First-principles data

| compound | space group | system | method | remark | result |
|---|---|---|---|---|---|
| rutile TiO2 | P42/mnm | substitutional technetium impurity at the titanium site, Q = -1, S = 1, pseudo-D2h symmetry | PBEsol on HSE06 geometries | - | summed spin population Σρ(O) 0.40 electrons; summed spin population Σρ(Tc) 1.47 electrons; summed spin population Σρ(Ti) 0.13 electrons |
| reaction Si(OH)3(OBF(OH)) + H2O2 → BF(OH)(OOH) + Si(OH)4 in aqueous solution | - | 1 M undissociated species in pure water, implicit solvent only | r2SCAN-D4/SMD//B3LYP-D4 | checked against only a few measurements | Gibbs free energy of reaction at 25 °C 7.6 kJ/mol |
| unfunctionalized ZrN(100) | - | ordered monolayer of the amine C8H19N (R-NH2 → RNH2*, R = octyl), 2-molecule cell, 3.82 molecules/nm² | BEEF-vdW on rev-vdW-DF2 geometries | this kind of calculation missed its lab check; such changes were mostly too negative; its size may be too small, as electrons can leak through the layer | work function change upon coating -0.71 eV |
| adsorbed RhCl(PF3) on Rh(100) | - | - | optB88-vdW//rev-vdW-DF2 | the same calculation in rev-vdW-DF2 missed its lab check | formation energy relative to Rh(s), HCl(g), HF(g), PH3(g) and H2(g) -3.87 eV |
| gaseous Pt(CO)3(PH3) | - | name: tricarbonyl(phosphine)platinum | CCSD(T)//ωB97X-D3(BJ) | not checked against measurements | vertical ionization potential 8.45 eV; adiabatic ionisation potential (AIP) 7.73 eV; EA (adiabatic, anion made up of loosely associated fragments) 0.75 eV; vertical electron detachment energy of the weakly bound anionic fragment complex 1.36 eV |
| dissociation of adsorbed NH3 into adsorbed NH2 and H on CO-precovered Ru(0001) (9.8 CO per nm²) | - | slab cell with a surface area of 1.02 nm² | RPBE//rev-vdW-DF2 | not checked against measurements | energy change of the surface reaction, each species adsorbed on its own 0.60 eV |
| CpCo(CO)2 adsorbed on bare Al(111) | - | molecularly adsorbed at 0.91 per nm² | r2SCAN+rVV10 | partly dissociated, with a bond stretched by over 18% | work function shift upon adsorption 0.08 eV |
| initially bare β-Si3N4(10-10), then modified (added HF: 0.8 per nm²) | - | recoil ejection of SiF from the surface, 15.37 eV center-of-mass recoil of SiF along the outward normal, with its Si atom 1.58 Å below the highest atom and 3 Si-N bonds to the substrate, cell area 1.32 nm², T = 0 K, one trajectory | r2SCAN molecular dynamics | - | magnetisation integrated within the SiF group's atomic spheres at t = 96.31 fs 0.28 μ_B |
| corundum (Al2O3) | - | substitutional carbon impurity at the aluminum site adjacent to a substitutional calcium impurity at the aluminum site, charge -3, spin 1/2, about C1 symmetry, nucleus: O with 4 Al at 1.85 to 1.99 Å, 2.39 Å from the atom with the most spin | HSE06 | - | a_iso(¹⁷O) -21.4 MHz; ¹⁷O dipolar hyperfine coupling T (A∥ = a_iso + 2T) -5.20 MHz; ¹⁷O C_Q 2.57 MHz; η 0.30; spin-up minus spin-down electron count in the atom's Voronoi cell 0.031 electrons; N_s↑ − N_s↓ in the atom's PAW sphere 0.002 electrons |
| SnSSe (S/Sn/Se, bottom to top) atop monolayer ZrS2, AbC CaB stacking | - | stacking sequence read from the bottom up, capital letters denote anions, lattice-matched by strain | r2SCAN+rVV10 | not checked against measurements | ΔE_stack vs. AbC AbC 76.73 meV per unit cell; d_int (distance between the layers' facing atomic planes) 3.660 Å; electrostatic potential step Δφ across the slab (vacuum above minus below) 401.1 mV |
| Si–O bond cleavage in SiF3-OSiH3 (a cluster model of SiO2) by HF in aqueous solution | - | 1 explicit waters beyond the reactants, c(etchant) = 1 mol/L, associative | ωB97M-V/SMD//B3LYP-D4 | this method missed its lab check; a structure keeps a stray imaginary mode | relative Gibbs energy of the adduct INT2 (25 °C, separated reactants as zero) 21.2 kJ/mol |
| BAs (F-43m) with Mg on 6.25% of the B sites (2.3×10²¹ cm⁻³) | - | periodic array of neutral dopants, at the undoped r2SCAN lattice, no spin-orbit coupling | HSE06 on r2SCAN geometries | not checked against measurements | free-hole-to-acceptor ratio p/N_A 1; calculated forbidden energy gap of the dopant-free host 1.820 eV |
| 4H-SiC | - | substitutional chlorine impurity at the carbon site adjacent to a substitutional nitrogen impurity at the carbon site, 4H polytype, charge +1, spin 1/2, on the hexagonal site of C and the hexagonal site of C, about C1 symmetry, nucleus: Si with 4 C at 1.88 to 1.90 Å and 1 Si at 2.64 Å, 2.64 Å from the atom with the most spin | PBEsol on HSE06 geometries | - | spin-up minus spin-down electron count in the atom's Voronoi cell 0.050 electrons |
| gaseous IO | - | name: iodine monoxide | binary-encounter-Bethe (BEB) theory on G0W0 levels//ωB97X-D3(BJ) | not checked against measurements | electron kinetic energy at the ionisation cross-section peak (E_peak) 70 eV |
| a-Ga-Zn-O (cation ratio Ga:Zn = 1:5) | - | O atom (bonded to 1 Ga and 3 Zn; to 1 Ga and 2 Zn without the defect; 3.72 Å from the defect) at interstitial H (charge -1; as a hydroxyl; nearest metals Zn at 2.4 Å, Zn at 2.5 Å, Zn at 2.6 Å, Zn at 2.6 Å and Zn at 2.8 Å) | LAK on r2SCAN geometries | such values missed their lab check; a learned potential made the glass; it may ionize in a larger cell; metals trap two of the electrons, and in HSE06 such forms are almost never as stable as charge +1; includes a lasting rearrangement of the glass | ¹⁷O C_Q 2.69 MHz |
| gas-phase dissociation BMe2(dmp)⁺ → BMe(dmp)⁺ + CH3 | - | dmp: 3-dimethylaminopropyl | ωB97M-V//ωB97X-D3(BJ) | not checked against measurements | 0 K dissociation energy 0.32 eV |
| beta-Ga2O3 | - | substitutional palladium impurity at the gallium site, charge -1, spin 1, on the Ga site with 6 O at a mean 2.00 Å, about Cs symmetry, nucleus: Ga with 4 O at 1.84 Å, 3.29 Å from the atom with the most spin | HSE06 | the sign means little, as η is near 1 | C_Q(⁶⁹Ga) -21.2 MHz; η 0.96 |
| the second transition state in the aqueous cleavage of the Si-O bond of Si(OSiH3)2F-OSiH3 (a cluster model of SiO2) by acid hydrolysis with H3O⁺ | - | 3 further explicit waters, etchant at 1 mol/L, associative path; at this point: 2 H transfers | B3LYP-D4/C-PCM | - | Si–O_LG distance (LG: leaving group) 1.637 Å; modulus of the imaginary frequency ω_i 425 cm^-1 |
| wurtzite Al0.67Sc0.33N alloyed with Y at 16.7% of the cation sites | - | (0001) thin film, in-plane biaxial strain -1%, one Al24Sc16Y8N48 quasirandom supercell, homogeneous ferroelectric switching along the path through the planar h-BN-like configuration | r2SCAN+rVV10 | - | P_s = ΔP/2 along the c axis 97.2 μC/cm²; mean anion displacement between the two polarization states, relative to the cations 1.003 Å; path-averaged Z* per anion -3.03 e |
| hydroxylated MgO(111), with 13.1 bridging OH per nm², after adsorbing 6.6 HCl per nm² | - | removal of one surface atom as MgCl2(g), 0.92 nm² cell | r2SCAN+rVV10 | not checked against measurements; a rebuilt layer, which a real surface needn't reach; an upper bound | E_removal (easiest site found, any ligands from the surface) 3.07 eV |
| gas-phase reaction MoBr4 + NH3 → MoBr3(NH2) + HBr | - | - | PBE0-D3(BJ) | not checked against measurements | entropy of reaction at 298 K and 1 bar 17 J/(mol K) |
| SnO2 in non-crystalline form | - | reaction Sn-O + NH3 → Sn-NH2 + H-O of one molecule with one Sn-O bond, attack on Sn bonded to 5 O, cleaving one typical 2.07 Å bond to O that links 3 Sn, at 113° and 128° to that bond | PBE0-D3(BJ) on r2SCAN+rVV10 geometries | a learned potential made the glass | calculated E_g (Γ point, unreacted cell without the molecule) 2.87 eV; calculated band gap E_g of the simulation cell (Γ point, pre-reactive complex) 2.98 eV |
| bixbyite In2O3 | Ia-3 | Hf on In's site next to N on O's site, in its lowest form at each charge | HSE06 | the pair may not be bound; not checked against measurements | charge-state +2 relaxation volume, Fermi level pinned to the valence band edge 3.8 Å^3; charge-state +2 relaxation volume, Fermi level pinned to the conduction band edge 15.7 Å^3; minimum dE_f/dε over defect orientations for biaxial tensile strain in the (001) plane, q = +2, E_F at the VBM -101 meV/%; largest (most positive) strain derivative of the formation energy among defect orientations, (001) biaxial tension, charge state +2, Fermi level at the valence band maximum 39 meV/%; strain derivative of the defect formation energy for uniaxial stress along [110] (tensile strain positive), charge state +2, E_F at the VBM, minimum over defect orientations -46 meV/%; max. dE_f/dε over orientations (uniaxial stress ∥ [110], tensile ε > 0, q = +2, E_F = E_VBM) 39 meV/% |
| gaseous Zr(SiH3)(OMe)3 | - | name: trimethoxo(silyl)zirconium | binary-encounter-Bethe (BEB) theory on G0W0 levels//ωB97X-D3(BJ) | not checked against measurements | total electron impact ionisation cross-section at 70 eV 24.4 Å²; total electron impact ionisation cross-section at 100 eV 23.7 Å²; total electron impact ionisation cross-section at 200 eV 18.9 Å²; total electron impact ionisation cross-section at 500 eV 11.2 Å²; total electron impact ionisation cross-section at 1000 eV 6.79 Å² |
| the gas-phase ligand exchange WO(CH3)3Cl + Al(CH3)3 → WO(CH3)4 + Al(CH3)2Cl | - | - | PBE0-D3(BJ)//ωB97X-D3(BJ) | not checked against measurements; the saddle lies below the separated products | enthalpy of the singlet transition state relative to the separated reactants at 298 K -39.8 kJ/mol |
| Si | - | substitutional bismuth atom adjacent to a substitutional sulfur atom, charge 0, Cs but nearly C3v symmetry, atom: the defect's S, with 3 Si as neighbours | r2SCAN | a nearby empty level may soften the modes too much | largest principal self-force constant with all other atoms frozen 9.21 eV/Å²; on-site force constant along the intermediate principal axis (all other atoms fixed) 6.04 eV/Å²; on-site force constant along the softest direction (all other atoms fixed) 4.14 eV/Å² |
| gas-phase ligand exchange Sc(N(CH3)2)3 + SiH2Cl2 → Sc(N(CH3)2)2Cl + SiH2ClN(CH3)2 | - | - | PW6B95-D3(BJ)//ωB97X-D3(BJ) | not checked against measurements | enthalpy change from reactants to products at 298 K -107.9 kJ/mol |
| t-phase ZrO2 (P42/nmc) anion-doped with Se on 3.12% of the anion sublattice | - | supercell of Zr32O62Se2, σ_ij = 0 for all components | HSE06 on r2SCAN+rVV10 geometries | not checked against measurements; the tetragonal cell is distorted, and is tetragonal only on average | calculated band gap E_g (counting any defect levels) 3.38 eV |
| OH-terminated α-cristobalite SiO2(101) with 4.9 OH nm⁻² as single silanols | - | reaction O-Si(SiCl3)Cl2* + N2H4 → O-Si(SiCl3)Cl(NHNH2)* + HCl (co-reactant's ligand exchange; following O-H* + Si2Cl6 → O-Si(SiCl3)Cl2* + HCl; the grafted Si is bonded to one O of the surface; SiCl3 = trichlorosilyl), A_cell = 1.63 nm² | HSE06-D3(BJ)//r2SCAN+rVV10 | not checked against measurements | adsorption energy prior to reaction (negative values indicate binding) -1.02 eV; reaction energy with reactants and products at infinite separation 0.06 eV; E(separated products) − E(separated reactants) at the best site found -0.03 eV; ΔE (separated reactants → adsorbed products, before desorption) -0.31 eV; energy of desorption of the volatile reaction product 0.37 eV |
| Pca2₁ ZrO2 with Ca on 6.25% and W on 6.25% of the cation sites | - | stress-free, one Zr28Ca2W2O64 SQS, homogeneous ferroelectric reversal along the tetragonal-mediated path | PBEsol | not checked against measurements | ferroelectric switching energy barrier 23.6 meV per formula unit; ΔE between final and initial polarization states, E_final − E_initial, with dopants kept on their original sites -8.0 meV per formula unit; P_s = ΔP/2 along the c axis 53.1 μC/cm² |
| single adatom of W on Cu(100) with one quarter of its top-layer sites taken by Mg | - | - | PBEsol | the same calculation in r2SCAN+rVV10 missed its lab check on metal adatoms; the adatom is metastable, as it's lower once it enters or rearranges the surface; functionals disagree on its spin; the added element's arrangement is assumed | adatom adsorption energy, E_ads = E(slab+atom) − E(slab) − E(atom) -3.951 eV |
| Sr/Si co-doped rocksalt AlN with 4.17% Sr and 4.17% Si on the cation sites | - | fully relaxed, single Al44Sr2Si2N48 SQS | r2SCAN+rVV10 | - | effective coordination number (ECN) of Al 5.8; average bond length of Al 2.028 Å; effective coordination number (ECN) of Si 6.0; average bond length of Si 1.954 Å; effective coordination number (ECN) of Sr 6.0; average bond length of Sr 2.289 Å |